Q: What does rev-vdW-DF2 with spin-orbit coupling give for a three-layer WSe2/MoSe2/WSe2 van der Waals heterostructure in the AbA CaC AcA configuration (listed from the bottom up) (site order bottom to top, uppercase = anion, coherently strained layers) (remark: not checked against measurements)?
A: The share of the CBM partial charge density in layer 2 from the bottom is 65 % and the share of the CBM partial charge density in layer 3 from the bottom is 22 %.